DFT results

FeNiP (P4/nmm, tetragonal) was studied in r2SCAN, where its net magnetic moment equals 0.00 μB/atom.

Sb-121 Mossbauer data on InSnSb (Cm, monoclinic) was studied in r2SCAN+rVV10, where its mean isomer shift against InSb equals -1.74 mm/s.

PaFeAsN (P4/nmm, tetragonal) was studied in r2SCAN, where its sizes of spin moments (with spin-orbit coupling, Fe) equals 2.94 μB and its net spin moment (with spin-orbit coupling) equals 2.99 μB per formula unit.

Within r2SCAN+U, K2CeInCl8 (P2/m, monoclinic) is found to have a calculated least direct gap of 2.06 eV.

Within r2SCAN, BaPtIn (C2/m) is found to have a field gradient Vzz (Ba) of -7.17 ×10²¹ V/m², a field gradient's asymmetry (Ba) of 0.03, a quadrupole coupling size (Ba) of 40.9 MHz, a highest NQR line (Ba) of 20.5 MHz, a field gradient Vzz (In) of 12.6 ×10²¹ V/m² and a field gradient's asymmetry (In) of 0.64.

Nb3Cr3N (Fd-3m) was studied in r2SCAN, where its formation energy equals -0.34 eV/atom.

K2MnNb6Cl18 (R-3) was studied in r2SCAN+U, where its other spins edge below the valence band top equals 0.00 eV and its other spins edge above the conduction band bottom equals 0.00 eV.

Within r2SCAN+rVV10 shifted to the HSE06 gap, CsBi3Se5 (Pnma, orthorhombic) is found to have a refractive index at long wavelengths of 3.40, an electronic permittivity of 11.6, a refractive index at 589 nm of 4.41, a birefringence at long wavelengths of 0.425, a birefringence at 589 nm of 1.029 and an onset of direct absorption at 1 per μm of 1.64 eV.